DFT results

compound	symmetry	method	heat of formation [eV atom⁻¹]
TlSrMg3V3O12	C2/c	r2SCAN	-2.75
NiZrS2	P3m1	r2SCAN+rVV10	-1.40
TiWC2	P6_3/mmc	r2SCAN	-0.60
LiScAu6	Fm-3m	r2SCAN	-0.43